According to optB88-vdW//r2SCAN+rVV10, the reaction Zr(NMe2)4 → C8H23N4Zr* + H* (by C-H scission; Zr(NMe2)4 = tetrakis(dimethylamido)zirconium) on disordered RuO2 adlayer on Ru(0001) with surface OH coverage of 3.8 per nm² (model of native RuOx on Ru) (1.57 nm² cell) (remark: not checked against measurements; its electronic state is in doubt; one patch of a glass that a learned potential made) has a reaction energy to the adsorbed products, relative to the separated reactants of -3.48 eV. According to rev-vdW-DF2//r2SCAN+rVV10, the reaction Cu(dmap)2 → Cu(dmap)* + dmap* (Cu(dmap)2 = bis(1-dimethylamino-2-propoxo)copper) on clean (111) surface of copper (1.48 nm² cell) (remark: not checked against measurements) has an annealed-surface reaction energy, separated reactants to adsorbed products of -2.56 eV. At the optB88-vdW//r2SCAN+rVV10 level, the reaction SiMe3(NMe2) → C5H14NSi* + H* (by C-H scission; SiMe3(NMe2) = (dimethylamino)trimethylsilane) on clean (110) surface of tantalum (1.23 nm² cell) (remark: not checked against measurements) shows an annealed-surface reaction energy, separated reactants to adsorbed products of -2.31 eV. At the optB88-vdW//r2SCAN+rVV10 level, the reaction [C6H5N]H* + Rh(acac)3 → [C6H5N]Rh(acac)2* + Hacac (Rh(acac)3 = tris(acetylacetonato)rhodium) at a full inhibitor layer of aniline (bound by aniline → C6H6N* + ½ H2; 1.9 per nm²) on bare Ru(0001) (1.57 nm² cell) (remark: not checked against measurements) shows a reaction energy to the adsorbed products, relative to the separated reactants of -0.20 eV and a reaction energy from the separated reactants to the separated products of 0.56 eV. At the rev-vdW-DF2//r2SCAN+rVV10 level, the reaction RuO4 → RuO3* + O* at a full inhibitor layer of 2,2,6,6-tetramethyl-3,5-heptanedione (enol) (bound by Hthd → C11H19O2* + ½ H2; 1.7 per nm²), less one molecule per cell, on bare TiN(100) (1.78 nm² cell) (remark: not checked against measurements; its electronic state is in doubt; other bonds change too) shows a reaction energy to the adsorbed products, relative to the separated reactants of -7.55 eV. According to r2SCAN+rVV10, the reaction O-H* + HfCpCl3 → O-Hf(C5H5)Cl2* + HCl (HfCpCl3 = trichloro(cyclopentadienyl)hafnium) at a full inhibitor layer of acetylacetone (enol) (bound by Hacac + OH* → C5H7O2* + H2O; 3.3 per nm²), less one molecule per cell, on non-crystalline HfO2 with 6.7 surface OH groups per square nanometer (1.19 nm² cell) (remark: not checked against measurements; one patch of a glass that a learned potential made; the inhibitors move aside, over an unknown barrier) has a reaction energy from the separated reactants to the separated products of 0.25 eV. According to rev-vdW-DF2//r2SCAN+rVV10, the reaction O-H* + Hf(NMe2)4 → O-Hf(NMe2)3* + HNMe2 (Hf(NMe2)4 = tetrakis(dimethylamido)hafnium) at a full inhibitor layer of (dimethylamino)dimethyl(octyl)silane (bound by SiMe2(nOct)(NMe2) + H* → SiC10H23* + C2H7N; 2.8 per nm²) on non-crystalline SiO2 with 4.1 surface OH groups per square nanometer (1.45 nm² cell) (remark: not checked against measurements; one patch of a glass that a learned potential made; the slab has a lower form) has a reaction energy to the adsorbed products, relative to the separated reactants of 2.09 eV. At the HSE06-D3(BJ)//r2SCAN+rVV10 level, the reaction O-H* + Hf(NMe2)4 → O-Hf(NMe2)3* + HNMe2 (Hf(NMe2)4 = tetrakis(dimethylamido)hafnium) at a full inhibitor layer of 3-hexyne (bound by hexyne + H* → C6H11*; 2.8 per nm²), less one molecule per cell, on OH-terminated wz-CoO(0001), 5.7 bridge-bonded OH per nm², a model for cobalt's native oxide (1.40 nm² cell) (remark: not checked against measurements) shows a reaction energy to the adsorbed products, relative to the separated reactants of -1.66 eV. At the rev-vdW-DF2//r2SCAN+rVV10 level, the reaction C2H5O* + H2O → EtOH + OH* at a full inhibitor layer of ethanol (bound by EtOH → C2H5O* + H*; 5.1 per nm²) on bare C54-TiSi2(001) (1.57 nm² cell) (remark: r2SCAN+rVV10 missed its lab check on layers' densities and losses; other bonds change too; the reference surface relaxed to a lower form; the slab has a lower form; the surface rearranged as it relaxed) shows a reaction energy to the adsorbed products, relative to the separated reactants of -0.42 eV, a reaction energy from the separated reactants to the separated products of 0.51 eV and a product desorption energy of 0.92 eV. According to rev-vdW-DF2//r2SCAN+rVV10, the reaction Ru(tmm)(CO)3 → Ru(tmm)(CO)2* + CO (Ru(tmm)(CO)3 = tricarbonyl(trimethylenemethane)ruthenium) at a full inhibitor layer of aniline (bound by aniline → C6H6N* + H*; 2.7 per nm²), less one molecule per cell, on clean, unfunctionalized surface of amorphous Al2O3 (1.11 nm² cell) (remark: not checked against measurements; one patch of a glass that a learned potential made) has a reaction energy to the adsorbed products, relative to the separated reactants of 1.17 eV and a reaction energy from the separated reactants to the separated products of 0.88 eV. At the HSE06-D3(BJ)//r2SCAN+rVV10 level, the reaction [C6H6N]* + HfCl4 → Cl* + [C6H6N]HfCl3 at a full inhibitor layer of aniline (bound by aniline + OH* → C6H6N* + H2O; 3.3 per nm²), less one molecule per cell, on hydroxylated hexagonal La2O3(0001), with 10.0 OH per nm² (1.20 nm² cell) (remark: not checked against measurements; in the adsorbed product the ligand only bridges to the surface; the slab has a lower form; the surface has many forms, and lower ones may exist) shows a reaction energy to the adsorbed products, relative to the separated reactants of -1.89 eV. At the rev-vdW-DF2//r2SCAN+rVV10 level, the reaction O-H* + Ru(EtCp)2 → O-Ru(EtCp)* + EtCpH (Ru(EtCp)2 = bis(ethylcyclopentadienyl)ruthenium) at a full inhibitor layer of ethanol (bound by EtOH + OH* → C2H5O* + H2O; 3.4 per nm²), less one molecule per cell, on amorphous MoO3, OH coverage 4.1 nm⁻² (native MoOx model) (1.46 nm² cell) (remark: not checked against measurements; a structure isn't fully relaxed; one patch of a glass that a learned potential made) shows a reaction energy from the separated reactants to the separated products of 0.73 eV.